First-principles data

crystal & symmetry & system & theory & remark & result \\
\hline
CH$_3$OH* on Si-terminated Mo$_3$Si(110) & - & - & rev-vdW-DF2 & - & shortest bond from adsorbate O to surface Mo 2.33 Å; C-H bond length within the adsorbate 1.10 Å; C-O bond length within the adsorbate 1.45 Å; O-H bond length within the adsorbate 0.98 Å \\
COOH* → CO* + OH* over the Si-terminated (011) facet of IrSi (b < a < c) & - & - & optB88-vdW//rev-vdW-DF2 & not checked against measurements & reaction energy (each species adsorbed separately) -0.86 eV \\
NiAl & Pm$\bar{3}$m, cubic & Ge on Al's site at the antiphase boundary on (112), rigid-body shift (1/2)[11$\bar{1}$] & PBEsol on r2SCAN geometries & not checked against measurements & segregation energy (on the site nearest the fault plane, negative if bound) -0.230 eV \\
gaseous CH2CHI & - & - & PBE0-D3(BJ) & - & dipole moment 1.32 D; HOMO energy -7.10 eV; computed HOMO-LUMO gap 6.37 eV; zero-point energy 109.7 kJ/mol; standard entropy at 298 K 283 J/(mol K) \\
the aqueous cleavage of the P-O bond of PO(OH)2-OPO(OH)2 (a cluster model of phosphosilicate glass) by water (helped by H3PO4) & - & 3 further explicit waters, etchant at 1 mol/L, direct path with no adduct & ωB97M-V/SMD//B3LYP-D4 & this method missed its lab check & gas-phase electronic part of the Gibbs energy barrier at 25 °C 90.9 kJ/mol; continuum solvation part of the Gibbs energy barrier at 25 °C 30.4 kJ/mol; zero-point part of the Gibbs energy barrier at 25 °C -4.6 kJ/mol; thermal enthalpy part of the Gibbs energy barrier at 25 °C 1.0 kJ/mol; entropic (-TΔS) part of the Gibbs energy barrier at 25 °C -3.4 kJ/mol \\
aqueous oxidation of the Si-C bond of SiF3-CH3 (a cluster model of a low-k organosilicate) by H2O2 with F⁻ & - & stepwise oxidation mechanism, with 3 additional explicit waters, etchant as a preformed complex at 1 M & ωB97M-V/C-PCM//B3LYP-D4 & this method missed its lab check; probably too high, as this functional overestimates saddles with a long O-O bond & Gibbs energy of the second transition state relative to the separated reactants (Si-O forms, C-O forms, Si-C breaks, O-O breaks and H transfer, 25 °C) 129.7 kJ/mol \\
amorphous multicomponent oxide with In, Ga and Zn cations in a mole ratio of 2:3:1 & - & O atom (bonded to 1 In and 2 Ga at 1.81 to 2.16 Å), defect-free, melt-quenched sample 2 & HSE06 on r2SCAN geometries & such values missed their lab check; a learned potential made the glass & quadrupole coupling C_Q of ¹⁷O 4.36 MHz \\
amorphous multicomponent oxide with In, Ga and Zn cations in a mole ratio of 2:2:1 & - & Ga atom (bonded to 4 O at 1.82 to 1.87 Å), defect-free, melt-quenched sample 7 & DFT-r2SCAN & such values missed their lab check; a learned potential made the glass; the sign means little, as η is near 1 & quadrupole coupling C_Q of ⁷¹Ga 9.6 MHz; field-gradient asymmetry η 0.95 \\
(10$\bar{1}$4) MnCl$_2$ surface & - & reaction Mn* + 2 Cl* → Mn vacancy + MnCl2(g) at a top Mn atom (originally bonded to 5 Cl), 1.58 nm² slab cell & rev-vdW-DF2//r2SCAN+rVV10 & not checked against measurements & desorption energy of the etch product 2.31 eV \\
amorphous In-Ga-Zn oxide (In:Ga:Zn = 1:1:2) & - & O atom (bonded to 1 In, 1 Ga and 2 Zn; 2.57 Å from the defect) at an O vacancy holding one H (charge -1; as H on metal; the missing O was bonded to 1 In, 1 Ga and 2 Zn; nearest metals Zn at 1.9 Å, Zn at 1.9 Å, In at 2.5 Å, Ga at 2.9 Å and In at 3.4 Å) & HSE06 on r2SCAN geometries & such values missed their lab check; a learned potential made the glass; it may ionize in a larger cell; metals trap two of the electrons, and in HSE06 such forms are almost never as stable as charge +1; includes a lasting rearrangement of the glass & quadrupole coupling C_Q of ¹⁷O 2.58 MHz \\
ScRe2 & P63/mmc & r2SCAN structure & r2SCAN + SOC & - & product ρλ of resistivity and mean free path (constant mean free path, along a) 14.9 ×10⁻¹⁶ Ω m²; product ρλ of resistivity and mean free path (constant mean free path, along c) 12.9 ×10⁻¹⁶ Ω m²; product ρλ of resistivity and mean free path (constant mean free path, from the conductivity's mean over directions) 14.2 ×10⁻¹⁶ Ω m² \\
c-BAs & - & C atom occupying an As lattice site ($\mathrm{C_{As}}$), lowest-energy configuration for each charge state & DFT-HSE06 & not checked against measurements & isotropic principal value of the elastic dipole (positive if it expands the crystal) (charge -1, Fermi level at the valence band top) -15.5 eV \\